Computed values

TiMoFe4 (space group F-43m) by DFT (r2SCAN) → electrons per atom (filled shells, Ti 3d) 2.8, band centre from the Fermi level (filled shells, Ti 3d) -1.74 eV, electrons per atom (filled shells, Mo 4d) 5.5, band centre from the Fermi level (filled shells, Mo 4d) -2.05 eV, electrons per atom (filled shells, Fe 3d) 6.7, band centre from the Fermi level (filled shells, Fe 3d) -2.58 eV
AsCdPSn (space group Cc) by r2SCAN+rVV10 → electrons per atom (filled shells, Cd 4d) 10, band centre from the valence band top (filled shells, Cd 4d) -8.48 eV, electrons per atom (filled shells, Sn 5s) 1.3, band centre from the valence band top (filled shells, Sn 5s) -8.26 eV, electrons per atom (filled shells, Sn 5p) 2.2, electrons per atom (filled shells, As 4s) 1.7
Au4Cu2La (space group I4/mmm) by DFT (r2SCAN) → electrons per atom (filled shells, Au 5d) 9.7, band centre from the Fermi level (filled shells, Au 5d) -4.76 eV
BaK2Se4Zn2 (space group C2/m) by r2SCAN+rVV10 → electrons per atom (filled shells, Se 4p) 5.3, band centre from the valence band top (filled shells, Se 4p) -1.72 eV
NiSbTi2 (space group P2_1/m) by DFT (r2SCAN) → electrons per atom (filled shells, Ti 3d) 3.0, band centre from the Fermi level (filled shells, Ti 3d) -1.79 eV, electrons per atom (filled shells, Ni 3d) 8.8, band centre from the Fermi level (filled shells, Ni 3d) -2.59 eV, electrons per atom (filled shells, Sb 5s) 1.6, band centre from the Fermi level (filled shells, Sb 5s) -10.49 eV
Ba2InNpS6 (space group P2_1/c) by r2SCAN+rVV10 → electrons per atom (filled shells, Np 5f) 3.9, band centre from the valence band top (filled shells, Np 5f) -1.22 eV, electrons per atom (filled shells, S 3p) 4.8, band centre from the valence band top (filled shells, S 3p) -2.02 eV
Nb6InSb (space group Pm-3) by DFT (r2SCAN) → electrons per atom (filled shells, Sb 5s) 1.3, band centre from the Fermi level (filled shells, Sb 5s) -10.57 eV, electrons per atom (filled shells, Sb 5p) 3.3, band centre from the Fermi level (filled shells, Sb 5p) -4.13 eV
Al3Au4GeSr2 (space group P-4m2) by DFT (r2SCAN) → electrons per atom (filled shells, Ge 4p) 3.1, band centre from the Fermi level (filled shells, Ge 4p) -3.33 eV
Ge12Ni19 (space group C2) by DFT (r2SCAN) → electrons per atom (filled shells, Ni 3d) 8.9, band centre from the Fermi level (filled shells, Ni 3d) -2.27 eV, electrons per atom (filled shells, Ge 4s) 1.5, band centre from the Fermi level (filled shells, Ge 4s) -9.62 eV, electrons per atom (filled shells, Ge 4p) 3.0, band centre from the Fermi level (filled shells, Ge 4p) -4.42 eV
FeIrTaZn (space group F-43m) by DFT (r2SCAN) → electrons per atom (filled shells, Ta 5d) 4.2, band centre from the Fermi level (filled shells, Ta 5d) -3.08 eV, electrons per atom (filled shells, Fe 3d) 6.9, band centre from the Fermi level (filled shells, Fe 3d) -2.16 eV, electrons per atom (filled shells, Ir 5d) 8.1, band centre from the Fermi level (filled shells, Ir 5d) -3.51 eV
Hg2IrO6Rb2 (space group P-1) by DFT (r2SCAN) → electrons per atom (filled shells, Rb 4p) 6.0, band centre from the valence band top (filled shells, Rb 4p) -10.18 eV, electrons per atom (filled shells, Hg 5d) 9.7, band centre from the valence band top (filled shells, Hg 5d) -6.03 eV, electrons per atom (filled shells, Ir 5d) 6.1, band centre from the valence band top (filled shells, Ir 5d) -4.40 eV
molybdenum(VI) oxide (space group P-1) by DFT (r2SCAN) → electrons per atom (filled shells, Mo 4d) 3.3, band centre from the valence band top (filled shells, Mo 4d) -4.20 eV, electrons per atom (filled shells, O 2p) 4.7, band centre from the valence band top (filled shells, O 2p) -2.53 eV
copper dialuminide (space group I4/mmm) by DFT (r2SCAN) → electrons per atom (filled shells, Cu 3d) 9.7, band centre from the Fermi level (filled shells, Cu 3d) -4.02 eV, electrons per atom (filled shells, Al 3p) 2.3, band centre from the Fermi level (filled shells, Al 3p) -4.52 eV
AlCa2O6Os (space group P2_1/c) by DFT (r2SCAN) → electrons per atom (filled shells, Al 3p) 0.6, band centre from the valence band top (filled shells, Al 3p) -5.85 eV, electrons per atom (filled shells, Os 5d) 5.3, band centre from the valence band top (filled shells, Os 5d) -4.77 eV, electrons per atom (filled shells, O 2p) 5.1, band centre from the valence band top (filled shells, O 2p) -3.99 eV
O9Sr2Ta5 (space group P4/mmm) by DFT (r2SCAN) → electrons per atom (filled shells, Ta 5d) 3.2, band centre from the Fermi level (filled shells, Ta 5d) -4.61 eV, electrons per atom (filled shells, O 2p) 5.0, band centre from the Fermi level (filled shells, O 2p) -6.70 eV
La2LiS5Sc (space group Cmc2_1) by DFT (r2SCAN) → electrons per atom (filled shells, La 5d) 1.7, electrons per atom (filled shells, La 4f) 0.2, band centre from the valence band top (filled shells, La 4f) -1.66 eV, electrons per atom (filled shells, Sc 3d) 1.6, electrons per atom (filled shells, S 3p) 4.8, band centre from the valence band top (filled shells, S 3p) -2.08 eV